Pca2₁ Hf0.5Zr0.5O2 with an uncompensated oxygen-vacancy concentration of 1.56% of the O sublattice, (001) film at +2% biaxial strain, one quasi-random Hf16Zr16O63 cell, uniform polarization reversal through the tetragonal structure by DFT-LDA (remark: not checked against measurements; the tetragonal structure is no minimum here, so the path may pass by others) -> E_reversed − E_initial (dopants fixed in place) -0.4 meV per formula unit, P_s along c (ΔP/2) 52.2 μC/cm2